Computed values

Task: estimate the GW (G0W0@PBEsol) result for SnGeCO6 in P312.
Answer: calculated energy band gap 2.66 eV